Simulation summary

Sr3Si5 (space group P-62m)
functional: GGA-PBEsol
bulk modulus: 49 GPa

scheelite-type RbTcO4 (space group I41/a)
functional: PET-OMAD-S (machine-learned potential)
bulk modulus: 20 GPa

Ta3W2Ti (space group P4/mmm)
functional: PET-OMat-S (machine-learned potential)
bulk modulus: 189 GPa

TaPdNi2Ge2 (space group P4mm)
functional: GGA-PBEsol
bulk modulus: 193 GPa